crystal  space group  case  theory  result
ordered MoSe0.25Te1.75  Pm  +1.5% (001) biaxial strain  rev-vdW-DF2  calculated energy band gap 0.55 eV
ordered Mg0.25Cd0.25Zn0.5S  P3m1  under uniaxial strain of -2% in the [0001] direction  PBEsol  directionally averaged hole effective mass (harmonic mean) 0.472 mₑ; ΔE vs. the undeformed cell 2.226 meV/atom; tension-positive uniaxial stress -1.643 GPa